Simulation summary

Zr2Ru5Si3 (space group R-3m)
functional: r²SCAN
V/N: 14.2 Å^3/atom

half-Heusler ScAuSn (space group F-43m)
functional: r²SCAN+rVV10
calculated band gap: 0.22 eV

orthorhombic yttrium orthoferrite
functional: r²SCAN+U
maximum atomic magnetic moment μ_max: 3.94 μ_B
magnetization: 0.00 T
energy change from FM to the most stable non-FM ordering: -206 meV per magnetic atom
experimental value: saturation magnetisation = 0.0106 T (orthoferrite, weak net moment of canted antiferromagnet)

(110) Lu2Cu2Sn surface (space group P4/mbm)
functional: r²SCAN
surface energy: 1.38 J/m2